Simulation summary

Within r2SCAN+rVV10, a slab model of the monoclinic HfO2 (110) surface (P21/c, free-standing, 8 cation layers) (added O coverage of 3 per 38 Å² on each face, bound as peroxide) (remark: not checked against measurements) is found to have an average bond length of 3-fold coordinated surface O of 2.06 Å, an average Bader charge on surface O atoms bonded to 3 cations of -1.27 e, a mean bond length of peroxide O bound to 1 cation (at the surface) of 2.04 Å, a mean Bader charge of peroxide O bound to 1 cation (at the surface) of -0.57 e, a mean bond length of peroxide O bound to 2 cations (at the surface) of 2.17 Å and a mean Bader charge of peroxide O bound to 2 cations (at the surface) of -0.65 e.
Within GGA-PBEsol, wurtzite MgO with 1 Be for Mg in 16 formula units (unstressed) (remark: not checked against measurements; the wurtzite cell's phonons weren't tested) is found to have an energy relative to the rock-salt phase of 101.9 meV per formula unit.
Within r2SCAN with HSE06 band edges, scandium on the aluminum site (Sc_Al) in CuAu-ordered GaAlAs2 (ordered phase of the alloy, optimal growth conditions for incorporation, chemical potentials of -2.29 eV (Sc) and -0.34 eV (Al) relative to their elemental references) (remark: not converged with the cell's size; not checked against measurements) is found to have a formation energy E_f of the defect with charge -1 for a Fermi level at the top of the valence band of 3.72 eV.
Zn+Nb co-substituted rocksalt GaN (cation-site fractions: 8.33% Zn, 4.17% Nb) (unstressed, disorder represented by a single Ga42Zn4Nb2N48 quasirandom cell) was studied in HSE06 on r2SCAN+rVV10 geometries (remark: not checked against measurements), where its highest occupied level relative to that of the wurtzite phase, aligned at the anions equals 0.15 eV and its E_CBM − E_CBM(wurtzite), aligned at the anions equals -0.84 eV.
Within r2SCAN-D4//ωB97X-D3(BJ), the gas-phase EI fragmentation pathway WSF3 + e⁻ → WSF2 + F⁺ + 2e⁻ (remark: not checked against measurements) is found to have a thermochemical reaction threshold ΔE(0 K) of 22.67 eV.
Within r2SCAN+rVV10, Cl2 on fluorinated α-Al2O3(0001), bridging F density 15.3 × 10¹⁴ cm⁻² (non-dissociative adsorption, θ = 0.73 nm⁻²) is found to have a d_min(Cl_ads···F_surf), nonbonded of 3.21 Å and a largest Cl-Cl bond length change upon adsorption of 0.001 Å.
gaseous Mn(triaz)2 (triaz: 1,3-diisopropyltriazenido) was studied in PBE0-D3(BJ), where its molecular dipole moment equals 0.00 D, its HOMO level equals -5.92 eV, its theoretical E_LUMO − E_HOMO equals 5.10 eV, its zero-point energy (ZPE) equals 1070.0 kJ/mol, its molar entropy under standard conditions of pressure, 298 K equals 716 J/(mol K) and its harmonic wavenumber of the most intense infrared absorption equals 1416 cm⁻¹.
Within B2GP-PLYP-D3(BJ)//ωB97X-D3(BJ), the gas-phase dissociation Nb(NtBu)Cl2 → NbCl2 + NtBu (remark: not checked against measurements) is found to have a 0 K bond dissociation energy of 5.74 eV.